Calculated properties

According to r2SCAN, Na on the Al site (NaAl) in ordered In$_{0.125}$Al$_{0.875}$N (space group Cm) (an ordered alloy, on the 2a site with 4 N neighbours at a mean 1.91 Å) has a sodium Bader net charge at a total defect charge of -2 of 0.81 e. According to r2SCAN, Na on Al's site in ScAl7N8 (space group Cm) (an ordered alloy, on the 2a site with 4 N neighbours at a mean 1.91 Å) (remark: this charge state isn't settled) has a sodium Bader net charge at a total defect charge of +4 of 0.83 e and a sodium Bader net charge at a total defect charge of -2 of 0.81 e. According to r2SCAN, the Na interstitial ($\mathrm{Na_{i}}$) in monoclinic zirconia has a sodium Bader net charge at a total defect charge of +1 of 0.82 e. According to r2SCAN, interstitial Na in α-quartz GeO2 (space group P3121) has a sodium Bader net charge at a total defect charge of +1 of 0.87 e. According to r2SCAN, interstitial Na in 4H-SiC (space group P63mc) has a sodium Bader net charge at a total defect charge of +1 of 0.75 e. At the r2SCAN level, Na on the Hf site (NaHf) in monoclinic hafnium oxide (space group P2$_{1}$/c) (remark: this charge state isn't settled) shows a sodium Bader net charge at a total defect charge of +1 of 0.86 e, a sodium Bader net charge at a total defect charge of -1 of 0.87 e and a sodium Bader net charge at a total defect charge of -3 of 0.87 e.